Calculated properties

According to PBEsol ΔSCF on HSE06 geometries, an N atom (bonded to 3 Si at 1.75 to 1.77 Å; 3.6 Å from the defect's centre; 0.9 Å into the 4H-SiC from the interface) at interstitial H (charge -1; 3.8 Å into the 4H-SiC from the interface) in a stack of model of the nitrided SiO₂–4H-SiC(112̄0) interface (remark: atoms' shifts narrowly missed their lab check; one small model of the interface) has a N 1s CEBE (zero at E_V of 4H-SiC, scale calibrated to one measured line) of 396.25 eV.
According to RPBE//rev-vdW-DF2, C₂H₄ on Ir(100) (remark: the same calculation in rev-vdW-DF2 missed its lab check on binding energies) has a harmonic free energy of adsorption at 10 Pa and 200 °C of 0.31 eV, a harmonic free energy of adsorption at 10 Pa and 300 °C of 0.55 eV and a harmonic free energy of adsorption at 10 Pa and 400 °C of 0.80 eV.
According to LAK on r2SCAN geometries, an In atom (bonded to 5 O and 1 H; to 6 O without the defect; 1.98 Å from the defect) at an O vacancy holding one H (charge +1; as H on metal; the missing O was bonded to 3 In; nearest metals In at 2.0 Å, In at 2.1 Å, In at 2.3 Å, Zn at 2.8 Å and Ga at 3.3 Å) in amorphous multicomponent oxide with In, Ga and Zn cations in a mole ratio of 3:1:1 (remark: such values missed their lab check, which had only other elements; a learned potential made the glass; includes a lasting rearrangement of the glass) has a C_Q (e²qQ/h) of ¹¹⁵In of -185 MHz.
According to r2SCAN+rVV10, one He atom in a-Hf₂Si₂O₅N₂ (at one cell's bottleneck, in a ring of 1 Hf, 5 Si, 4 N and 2 O atoms, centred 1.98 Å from the nearest atom of the undisturbed glass, closest contact He to O 2.17 Å, at the transition state) (remark: a learned potential made the glass) has a guest harm. vib. freq. (highest, glass fixed) of 570 cm-1 and a harmonic vibrational frequency of the guest's 2nd highest mode with the glass atoms frozen of 420 cm-1.
According to r²SCAN, GaAlAs2 (P-4m2) with C on 1.56% of the As sites (3.4×10²⁰ cm⁻³) (ordered alloy, periodic array of neutral dopants, at the undoped r2SCAN lattice) (remark: not checked against measurements) has a SOC correction to E_V − E_F in a rigid-band model of the pristine host at equal hole density of 0.074 eV.
At the r²SCAN level, an O atom (bonded to 2 In and 1 Zn; 3.93 Å from the defect) at interstitial H (charge +1; as a hydroxyl; nearest metals In at 2.6 Å, In at 2.7 Å, Ga at 2.7 Å, In at 2.8 Å and In at 3.0 Å) in amorphous multicomponent oxide with In, Ga and Zn cations in a mole ratio of 2:1:2 (remark: not checked against measurements; a learned potential made the glass; without the cell's charged background, about 0.2 eV higher per unit of positive charge; with the core hole its sign may differ) shows an O 1s binding energy shift in the initial-state approximation, relative to the O mean in the pristine film of 0.32 eV and a ΔE_B(O 1s, initial state) with respect to the same site in the defect-free cell of 0.20 eV.
According to r2SCAN+rVV10, a slab of AlN(0001) passivated with OH on ¾ of its uppermost Al atoms and H₂O on the remaining ¼, at an added HCl coverage of 1.0 per nm² (1.00 nm^2 surface supercell) (remark: a rebuilt layer, which a real surface needn't reach; the polar slab has an unscreened field; the starting surface has a lower form) has a broken backbonds per supercell of 3.
According to r2SCAN+rVV10, interstitial Ru in Mg3CdTe4 [P-43m] (an ordered alloy) has a shortest Ru–Te separation, defect charge +2 of 2.94 Å, a shortest Ru–Te separation, defect charge +1 of 2.82 Å, a shortest Ru–Mg separation, defect charge 0 of 2.76 Å and a shortest Ru–Te separation, defect charge -1 of 2.70 Å.